Simulation summary

optB88-vdW gives Sc2AgAsSe2 in #119 (remark: without LO-TO splitting) a maximum zone-center phonon frequency (no LO-TO splitting) of 270 1/cm. PET-MAD-S 1.6 (machine-learned potential) predicts that Ga2CaO4 in #227 has a Poisson's ratio νH in the Hill approximation of 0.370. DFT-HSE06 predicts that β-ZrSi in Cmcm (+2.4% uniaxial strain along [010], other dimensions held) has a lowest ω_opt(Γ) (< 0 if imaginary) of 156.4 1/cm. r2SCAN+SOC gives TlZnSr4 in #123 a density of states within about 0.2 eV of the Fermi energy of 0.765 states/eV per atom.